{"compound": "CuInSnTe4", "space_group": "I-4", "method": "MACE-MPA-0 (machine-learned potential)", "modulus of rigidity (Hill average) [GPa]": 13.22, "E_Hill [GPa]": 33.81, "elastic modulus C11 [GPa]": 34.70, "elastic modulus C12 [GPa]": 21.04, "elastic modulus C13 [GPa]": 20.16, "elastic modulus C33 [GPa]": 37.49}